First-principles data

According to r2SCAN on HSE06 geometries, Sr on Hf's site next to interstitial Li in monoclinic HfO2 in P21/c (charge 0, spin 1/2, about C1 symmetry, nucleus: O with 3 Hf at 2.03 to 2.13 Å, 2.77 Å from the atom with the most spin) (remark: this charge is never the stable one; in a test radical the isotropic part was over 25% off the all-electron value) has a Fermi contact hyperfine coupling a$_{iso}$ of ¹⁷O of -4.72 MHz and an anisotropic ¹⁷O hyperfine coupling constant b (A∥ = a + 2b) of -4.13 MHz.
According to PBEsol on HSE06 geometries, Ga on Mg's site next to Li on Mg's site in MgO in Fm-3m (charge -1, spin 1/2, about C2v symmetry, nucleus: O with 1 Ga at 2.03 Å, 4 Mg at 2.07 to 2.10 Å and 1 Li at 2.21 Å, 2.03 Å from the atom with the most spin, mean of 2 alike) (remark: this charge is never the stable one) has a Fermi contact hyperfine coupling a$_{iso}$ of ¹⁷O of -98.5 MHz, an anisotropic ¹⁷O hyperfine coupling constant b (A∥ = a + 2b) of -8.76 MHz, a ¹⁷O quadrupole coupling constant of -2.42 MHz and a Voronoi spin population of the atom of 0.063 electrons.
According to r2SCAN on HSE06 geometries, a Hf$_{\mathrm{Al}}$-V$_{\mathrm{Al}}$ pair in sapphire (alumina) (charge +2, spin 2, about C1 symmetry, nucleus: O with 3 Al at 1.90 to 2.05 Å, 2.84 Å from the atom with the most spin) (remark: the ground state is unsure; in a test radical the isotropic part was over 25% off the all-electron value) has a Fermi contact hyperfine coupling a$_{iso}$ of ¹⁷O of -23.7 MHz and an anisotropic ¹⁷O hyperfine coupling constant b (A∥ = a + 2b) of -27.5 MHz.
At the PBEsol on HSE06 geometries level, a C$_{\mathrm{O}}$-Y$_{\mathrm{Zr}}$ pair in monoclinic zirconia (charge +2, spin 1/2, on the O site with 3 Zr at a mean 2.09 Å, about C1 symmetry, nucleus: O with 1 C at 1.37 Å, 1 Zr at 2.15 Å and 1 Y at 2.30 Å, 1.37 Å from the atom with the most spin) shows a Fermi contact hyperfine coupling a$_{iso}$ of ¹⁷O of -5.02 MHz, an anisotropic ¹⁷O hyperfine coupling constant b (A∥ = a + 2b) of -20.3 MHz, a ¹⁷O quadrupole coupling constant of -6.93 MHz and a Voronoi spin population of the atom of 0.124 electrons.
According to PBEsol on HSE06 geometries, a Mg$_{\mathrm{Hf}}$-W$_{\mathrm{Hf}}$ pair in HfZrO$_4$ (HZO) in Pc (polar orthorhombic phase, Hf and Zr in alternate (001) planes, charge +1, spin 1/2, about C1 symmetry, nucleus: O with 2 Hf at 2.02 to 2.20 Å and 1 Zr at 2.16 Å, 2.64 Å from the atom with the most spin) has a Fermi contact hyperfine coupling a$_{iso}$ of ¹⁷O of -7.25 MHz, an anisotropic ¹⁷O hyperfine coupling constant b (A∥ = a + 2b) of -15.4 MHz, a ¹⁷O quadrupole coupling constant of 1.58 MHz and a Voronoi spin population of the atom of 0.097 electrons.